{"formula": "Pt2AuZn3", "sg": "P4/mmm", "case": "(110) surface, film thickness 6.0 Å", "xc": "DFT-PBEsol", "surface energy [J/m²]": 1.58}
{"formula": "Au4Si", "sg": "C2221", "case": "(001) surface, film thickness 7.8 Å", "xc": "DFT-HSE06", "remark": "doubtful: it includes the strain energy of another functional's geometry", "surface energy [J/m²]": 0.88}
{"formula": "ScRhPtIn", "sg": "I-4m2", "case": "(100) surface, film thickness 12.8 Å", "xc": "DFT-PBEsol", "surface energy [J/m²]": 1.66}
{"formula": "Fe2CoNi", "sg": "R3m", "case": "(11-20) surface, film thickness 6.2 Å", "xc": "EAM (force field)", "remark": "doubtful: the cells may differ in a second way, such as a distortion that only some of them made, so their differences needn't come from the stated change", "surface energy [J/m²]": 1.92}
{"formula": "Ti3Ir", "sg": "Fm-3m", "case": "(110) surface, film thickness 8.8 Å", "xc": "rMS-RPBEl", "remark": "doubtful: it includes the strain energy of another functional's geometry", "surface energy [J/m²]": 2.06}
{"formula": "InAl8", "sg": "I4/mmm", "case": "(001) surface, film thickness 8.0 Å", "xc": "DFT-PBEsol", "surface energy [J/m²]": 0.96}
{"formula": "MgZr3", "sg": "Pmmn", "case": "(001) surface, film thickness 11.0 Å", "xc": "r2SCAN+SOC", "surface energy [J/m²]": 1.42}
{"formula": "CaHOF", "sg": "Pmn21", "case": "(100) surface, film thickness 8.8 Å", "xc": "DFT-r2SCAN", "surface energy [J/m²]": 0.89}
{"formula": "InAl2N3", "sg": "Cc", "case": "(010) surface, film thickness 14.6 Å", "xc": "DFT-PBEsol", "surface energy [J/m²]": 1.98}
{"formula": "BaBF5", "sg": "Pmn21", "case": "(100) surface, film thickness 5.0 Å", "xc": "r2SCAN+SOC", "remark": "doubtful: it includes the strain energy of another functional's geometry", "surface energy [J/m²]": 0.28}
{"formula": "cadmium germanium nitride", "sg": "I-42d", "case": "(110) surface, film thickness 3.5 Å", "xc": "PBEsol+D3(BJ)", "remark": "doubtful: it includes the strain energy of another functional's geometry", "surface energy [J/m²]": 1.76}
{"formula": "V2MoPd", "sg": "P4/mmm", "case": "(110) surface, film thickness 6.5 Å", "xc": "vdW-DF3-opt2", "remark": "doubtful: it includes the strain energy of another functional's geometry", "surface energy [J/m²]": 2.47}
{"formula": "Zr2Co2Au", "sg": "P4/mbm", "case": "(100) surface, 6.9 Å film", "xc": "DFT-HSE06", "remark": "doubtful: it includes the strain energy of another functional's geometry", "surface energy [J/m²]": 2.02}
{"formula": "Pb4STe3", "sg": "C2/m", "case": "(100) surface, film thickness 21.8 Å", "xc": "PET-OMat-S (machine-learned potential)", "surface energy [J/m²]": 0.35}
{"formula": "MgSc3Ni2", "sg": "P4/mmm", "case": "(101) surface, film thickness 9.1 Å", "xc": "DFT-r2SCAN", "surface energy [J/m²]": 1.65}
{"formula": "In2SbTe", "sg": "P4/mmm", "case": "(110) surface, film thickness 9.1 Å", "xc": "MACE-MPA-0 (machine-learned potential)", "surface energy [J/m²]": 0.23}
{"formula": "IrAl6Si2", "sg": "P-62m", "case": "(10-10) surface, film thickness 11.5 Å", "xc": "PET-OMat-S (machine-learned potential)", "surface energy [J/m²]": 0.76}
{"formula": "LaNiSb", "sg": "P63/mmc", "case": "(11-20) surface, film thickness 10.9 Å", "xc": "MS-PBEl", "remark": "doubtful: it includes the strain energy of another functional's geometry", "surface energy [J/m²]": 1.11}
{"formula": "TaCu5", "sg": "P4/mmm", "case": "(101) surface, film thickness 7.8 Å", "xc": "ADP (force field)", "surface energy [J/m²]": 1.86}
{"formula": "molybdenum digermanide", "sg": "P6222", "case": "(11-20) surface, film thickness 8.8 Å", "xc": "DFT-r2SCAN", "surface energy [J/m²]": 1.41}
{"formula": "Au4Zn", "sg": "R-3m", "case": "(10-11) surface, film thickness 10.0 Å", "xc": "PET-OMat-S (machine-learned potential)", "surface energy [J/m²]": 0.72}
{"formula": "NaLiO2", "sg": "P63/mmc", "case": "(11-20) surface, film thickness 4.9 Å", "xc": "SevenNet-0 (machine-learned potential)", "surface energy [J/m²]": 0.60}
{"formula": "cesium silver bismuth chloride", "sg": "I4/m", "case": "(100) surface, film thickness 3.8 Å", "xc": "DFT-HSE06", "remark": "doubtful: it includes the strain energy of another functional's geometry", "surface energy [J/m²]": 0.25}
{"formula": "MoNiB2", "sg": "P21/m", "case": "(110) surface, 11.6 Å film", "xc": "mBEEF", "remark": "doubtful: it includes the strain energy of another functional's geometry", "surface energy [J/m²]": 2.67}
{"formula": "Mg4Ir2GeSi", "sg": "P-6m2", "case": "(11-20) surface, 6.3 Å film", "xc": "DFT-PBEsol", "surface energy [J/m²]": 1.40}
{"formula": "SrAu2Sn2", "sg": "P4/nmm", "case": "(100) surface, film thickness 7.0 Å", "xc": "rMS-RPBEl", "remark": "doubtful: it includes the strain energy of another functional's geometry", "surface energy [J/m²]": 0.65}
{"formula": "SrZnBiH", "sg": "P3m1", "case": "(11-20) surface, film thickness 9.0 Å", "xc": "DFT-HSE06", "surface energy [J/m²]": 0.50}
{"formula": "potassium tribromide", "sg": "R-3m", "case": "(11-20) surface, film thickness 10.6 Å", "xc": "LAK", "remark": "doubtful: it includes the strain energy of another functional's geometry", "surface energy [J/m²]": 0.10}
{"formula": "B3PAsSb", "sg": "Cm", "case": "(010) surface, film thickness 8.5 Å", "xc": "MACE-MPA-0 (machine-learned potential)", "surface energy [J/m²]": 0.82}
{"formula": "Ta5Co", "sg": "C2/m", "case": "(100) surface, film thickness 4.8 Å", "xc": "EAM (force field)", "surface energy [J/m²]": 2.48}
{"formula": "stannite CuZn2InS4", "case": "(100) surface, film thickness 13.6 Å", "xc": "HISS", "remark": "doubtful: it includes the strain energy of another functional's geometry", "surface energy [J/m²]": 1.10}
{"formula": "Sn2HgBi2", "sg": "P-1", "case": "(001) surface, film thickness 11.5 Å", "xc": "DFT (LDA)", "remark": "doubtful: it includes the strain energy of another functional's geometry", "surface energy [J/m²]": 0.63}